We ran HSE06-D3(BJ)//r2SCAN+rVV10 on tetrakis(dimethylamido)hafnium adsorbed on a full inhibitor layer of (3-aminopropyl)triethoxysilane (bound by APTES + H* → SiC7H18NO2* + C2H6O; 1.7 per nm²) on amorphous HfO2 with 6.7×10¹⁴ OH/cm² (1.19 nm² cell) (remark: not checked against measurements; one patch of a glass that a learned potential made) and found that its E_ads of the molecule (negative = bound) is -0.96 eV.
When Mo(CO)6 adsorbed on a full inhibitor layer of acetic acid (bound by AcOH → C2H3O2* + ½ H2; 5.6 per nm²), less one molecule per cell, on bare TiN(100) (1.78 nm² cell) is calculated with optB88-vdW//r2SCAN+rVV10 (remark: not checked against measurements), the E_ads of the molecule (negative = bound) is -1.08 eV.
We ran r2SCAN+rVV10 on bis(cyclopentadienyl)dihydridomolybdenum adsorbed on a full inhibitor layer of aniline (bound by aniline → C6H6N* + ½ H2; 2.7 per nm²) on clean W(110) (1.48 nm² cell) (remark: not checked against measurements) and found that its E_ads of the molecule (negative = bound) is -0.91 eV.
We ran rev-vdW-DF2//r2SCAN+rVV10 on MoO2Cl2 adsorbed on a full inhibitor layer of aniline (bound by aniline → C6H6N* + ½ H2; 3.7 per nm²) on clean Cu(110) (1.08 nm² cell) (remark: not checked against measurements; it binds more strongly between the inhibitors) and found that its E_ads of the molecule (negative = bound) is -0.59 eV.
When tris(methylcyclopentadienyl)yttrium adsorbed on a full inhibitor layer of (dimethylamino)trimethylsilane (bound by SiMe3(NMe2) + H* → SiC3H9* + C2H7N; 2.8 per nm²) on amorphous SiO2 with 4.1 OH per nm² (1.45 nm² cell) is calculated with r2SCAN+rVV10 (remark: not checked against measurements; one patch of a glass that a learned potential made; the slab has a lower form), the E_ads of the molecule (negative = bound) is -0.76 eV.
When triisobutylaluminium adsorbed on a full inhibitor layer of butanethiol (bound by BuSH → C4H9S* + ½ H2; 5.7 per nm²), less one molecule per cell, on clean Ru(0001) (1.57 nm² cell) is calculated with rev-vdW-DF2//r2SCAN+rVV10 (remark: not checked against measurements), the E_ads of the molecule (negative = bound) is -0.69 eV.